DFT results

crystal & space group & method & remark & hole effective mass (harmonic mean over directions) [m_e] \\
\hline
InO$_{3}$Sc & Cc, monoclinic & r2SCAN+rVV10 & doubtful & 2.481 \\
ordered GeSe$_{0.5}$Te$_{0.5}$ & Pmn2$_{1}$, orthorhombic & rev-vdW-DF2 & doubtful: the gap is so narrow that the bands may be inverted & 0.173 \\